Calculated properties

According to r2SCAN+D3(BJ), a two-dimensional structure of Mg3Br4Cl2 has an E_vac − E_CBM of 1.78 eV.
According to revPBE, a (100) slab of HInO2 in Pmn2_1 (slab thickness = 9.9 Å) has an E_vac − E_CBM of 4.47 eV.
At the GGA-PBEsol level, a (001) slab of Li4PH in I4_1/a (slab thickness = 15.1 Å) shows an E_vac − E_CBM of 2.16 eV.
At the PBE+D3(BJ) level, a two-dimensional structure of InGaSeTe in P3m1 (layer count 3) (remark: doubtful) shows an E_vac − E_CBM of 4.44 eV.